r²SCAN run on La2PPd3 in Fmmm finished: mean Bader charge (La) = 1.64 e, mean Bader charge (Pd) = -0.80 e, mean Bader charge (P) = -0.90 e
r2SCAN+U shifted to the HSE06 gap run on Cs2F12Mg3V in C2/m finished: onset of direct absorption at 1 per μm = 4.95 eV, calculated onset above band gap = 1.52 eV, onset of direct absorption at 10 per μm = 5.02 eV, direct absorption at 589 nm = 0.00 per μm, efficiency of an ideal solar cell 0.5 μm thick by direct absorption = 0.0 %
r2SCAN with spin–orbit coupling run on Ni3ScVZr in R3m finished: magnetic anisotropy constant = 0.39 MJ/m³, magnetic anisotropy energy = 0.21 meV per magnetic atom, magnetic anisotropy field = 4.7 T, magnetic hardness parameter = 3.34, bound on the energy product = 9 kJ/m³, spin magnetisation = 0.21 T
r2SCAN+rVV10 run on Sr2ZnBiAs in Cmc21 finished: volume = 30.5 Å³/atom
r²SCAN run on Ge6Ir7Tm4 in Im-3m finished: bulk modulus = 181 GPa
r2SCAN+rVV10 run on PbO (plumbous oxide) in Pmn21 finished: electrons per atom (filled shells, Pb 6s) = 1.7, band centre from the valence band top (filled shells, Pb 6s) = -5.99 eV, electrons per atom (filled shells, Pb 6p) = 1.2, band centre from the valence band top (filled shells, Pb 6p) = -2.62 eV, electrons per atom (filled shells, O 2p) = 4.9, band centre from the valence band top (filled shells, O 2p) = -2.28 eV
r2SCAN+rVV10 run on BaSbSn in P-6m2 finished: interband ε2 (3 eV) = 10, interband ε2 (5 eV) = 5.9
r²SCAN run on AgPdY in I4mm finished: nearest neighbours (Y–Ag) = 2.93 Å, nearest neighbours (Y–Pd) = 2.95 Å
r2SCAN+rVV10 shifted to the HSE06 gap run on C20H8F12N2O8Ru2 in P-1 finished: refractive index at 589 nm (at 38° from b) = 1.59, refractive index at 589 nm (at 23° from a) = 2.00, refractive index at 589 nm (at 55° from c) = 2.39
r²SCAN run on BaCu2Li2P2 in R-3m finished: reflectance (450 nm) = 30 %, reflectance (550 nm) = 33 %, reflectance (633 nm) = 33 %, reflectance (650 nm) = 32 %
r²SCAN run on B4Ir4Tb in P42/n finished: formation energy = -0.63 eV/atom
r²SCAN run on O6Si2SnZn in C2/c finished: nearest neighbours (Si–O) = 1.61 Å, nearest neighbours (Zn–O) = 1.92 Å, nearest neighbours (Sn–O) = 2.15 Å
r²SCAN run on Ga2InMg in Pmmn finished: volume = 20.4 Å³/atom
r²SCAN run on N3SY4 in R-3m finished: formation energy = -2.04 eV/atom
r²SCAN run on AgF (argentous fluoride) in P63/mmc finished: bulk modulus = 72 GPa; vs experimental value: AgF (6-coordinated, Fm-3m): bulk modulus = 61 GPa
HSE06 run on C4H14Cl4N2Pd in P21/c finished: calculated band gap = 2.89 eV
r2SCAN+rVV10 run on BiIn3Te4 in Immm finished: states at the Fermi level per eV per atom of its element (Bi 6s) = 0.025, states at the Fermi level per eV per atom of its element (Bi 6p) = 0.67, states at the Fermi level per eV per atom of its element (In 5s) = 0.44, states at the Fermi level per eV per atom of its element (In 5p) = 0.18, states at the Fermi level per eV per atom of its element (Te 5s) = 0.036, states at the Fermi level per eV per atom of its element (Te 5p) = 0.48
r2SCAN+rVV10 run on C6H15F4NS in P-1 finished: nearest neighbours (C–H) = 1.09 Å, nearest neighbours (C–N) = 1.48 Å, nearest neighbours (S–F) = 1.59 Å
r2SCAN+rVV10 run on Os2OF8 in C2/m finished: field gradient Vzz (O) = 6.99 ×10²¹ V/m², field gradient's asymmetry (O) = 0.82, quadrupole coupling size (O) = 4.33 MHz, highest NQR line (O) = 1.18 MHz
r²SCAN run on AgPPt5 in P4/mmm finished: states at the Fermi level = 0.72 per eV per atom
r2SCAN shifted to the HSE06 gap run on Ag2P2O7 in C2/c finished: refractive index at 589 nm (at 36° from a) = 2.75, refractive index at 589 nm (along b) = 3.38, refractive index at 589 nm (at 43° from c) = 4.47
r2SCAN+rVV10 shifted to the HSE06 gap run on Cl4ReSTe in I-4 finished: onset of direct absorption at 1 per μm = 3.30 eV, calculated onset above band gap = 0.00 eV, onset of direct absorption at 10 per μm = 3.33 eV, direct absorption at 589 nm = 0.00 per μm, efficiency of an ideal solar cell 0.5 μm thick by direct absorption = 2.3 %
r²SCAN run on Fe2LaSi in R-3m finished: states at the Fermi level = 0.45 per eV per atom
r²SCAN run on B4MnMoV2 in Pmm2 finished: net magnetic moment = 0.00 μB/atom